At the DFT (r2SCAN) level, LaAg$_5$Se$_4$ (C2/m) ((100)-plane biaxial strain: +1.6%, cell clamped out of plane) (remark: doubtful: the gap is so narrow that the bands may be crossed or inverted) shows a computed energy band gap of 0.07 eV.

According to rSCAN, SrPtPb (P213) (+3% biaxial strain in the (001) plane, other dimensions held) has a computed energy band gap of 0.00 eV.

At the DFT (PBEsol) level, Si$_3$C$_2$Ge (Cm) ((001) in-plane biaxial strain of +0.75%) shows a computed energy band gap of 0.00 eV.

At the DFT-LDA level, In3GaTe4 (Pmmm) (-2.4% uniaxial strain along [010]) shows a computed energy band gap of 0.00 eV.

At the HSE06+D3(BJ) level, NbPt3S4Se4 (P3m1) (at 1 GPa) shows a computed energy band gap of 0.00 eV.

According to HISS, carbon diselenide (Cmce) (at a pressure of 4 GPa) has a computed energy band gap of 1.85 eV.

At the hybrid DFT (HSE06) level, HfTaCN (P3m1) (on the lattice of HfMoCN) shows a computed energy band gap of 0.00 eV.

According to DFT-LDA, SmNi₂Sb₂ (I4/mmm, #139) (remark: not the ground state) has a computed energy band gap of 0.00 eV.

According to hybrid DFT (HSE06), NaLi5O6 (R32) has a computed energy band gap of 3.87 eV.

At the DFT (PBEsol) level, Ti5Pd2NiSi8 (Pm) (-2% biaxial strain in the (001) plane) shows a computed energy band gap of 0.00 eV.

According to DFT (r2SCAN), Ag5Ge (Amm2) has a computed energy band gap of 0.00 eV.

According to rVV10, C$_3$H$_{12}$InN (R3m) (remark: doubtful) has a computed energy band gap of 4.30 eV.